| crystal | symmetry | method | result |
|---|---|---|---|
| LaNaCl4 | C2/c | hybrid DFT (HSE06) | theoretical band gap 6.04 eV |
| C4H12N2O6V2 | P2_1/c | r2SCAN+U+rVV10 | nearest-neighbour bond length d(N–H) 1.03 Å; nearest-neighbour bond length d(H–C) 1.09 Å; nearest-neighbour bond length d(V–O) 1.62 Å; nearest-neighbour bond length d(H–O) 1.64 Å |